DFT results

Q: What does r2SCAN give for SrAg₄Ga intermetallic (Cmmm)?
A: The states at the Fermi level is 0.34 per eV per atom.

Q: What does r2SCAN give for LaNiRh4Sn2 (R-3m)?
A: The states at the Fermi level per eV per atom of its element (La 5d) is 0.74, the states at the Fermi level per eV per atom of its element (La 4f) is 0.060, the states at the Fermi level per eV per atom of its element (Ni 3d) is 1.29, the states at the Fermi level per eV per atom of its element (Rh 4d) is 0.50, the states at the Fermi level per eV per atom of its element (Sn 5s) is 0.032 and the states at the Fermi level per eV per atom of its element (Sn 5p) is 0.25.